Simulation summary

When NH* + * → H* + N* on Mo(110), with * a surface site is calculated with harmonic transition-state theory on r2SCAN+rVV10//rev-vdW-DF2 (remark: the same calculation in rev-vdW-DF2 missed its lab check on barriers), the log10 k_fwd (s⁻¹) at 200 °C is 2.1, the log10 k_fwd (s⁻¹) at 300 °C is 4.1, the log10 k_fwd (s⁻¹) at 400 °C is 5.5 and the log10 k_b (s⁻¹ per site, unit coverages) at 300 °C is 0.9.